Zr4Co2In4Sn (P2/m, #10) by r²SCAN+DMFT at 600 K with a fixed double counting, paramagnetic => DMFT spectral gap in the paramagnetic state 0.0 eV, m*/m_band (DMFT) 1.13, Sommerfeld parameter γ per f.u. in dynamical mean-field theory (DMFT) 12.1 mJ/(mol K²), largest unscreened (instantaneous) local moment along one axis within DMFT 1.42 Bohr magnetons, maximum persistent local magnetic moment along one axis in the paramagnetic state (DMFT) 0.16 Bohr magnetons